Simulation summary

- monoclinic Se2S (space group C2), O-on-S substitution (O(S)): r2SCAN+rVV10 with HSE06 band edges emission linewidth at 300 K for hole capture by the -1 charge state 0.47 eV
- orthorhombic perovskite bismuth indate (space group Pna2_1), O self-interstitial (O(i)): r2SCAN with HSE06 band edges PL FWHM (300 K, electron capture, initial charge +4) 0.52 eV